DFT results

Compound	Symmetry	Method	Magnetic moment [μB per atom]
orthorhombic CuMg2InSe4	Pmn2_1	DFT-HSE06	0.0
tetragonal Ti3Ru4Si	P4/mmm	DFT-r2SCAN	0.0
rhombohedral CaHf(BO3)2	R-3	r2SCANh	0.0
trigonal Pb2La4Cl3	P-3m1	rev-vdW-DF2	0.0
cubic Fe13Ga3	Pm-3m	DFT-r2SCAN	2.1
orthorhombic SrPtGe2	Cmcm	DFT-r2SCAN	0.0
rhombohedral MgZrO3 (magnesium zirconium trioxide)	R3c	PBE0	0.0
tetragonal Al2SbP	P-4m2	HSEsol	0.0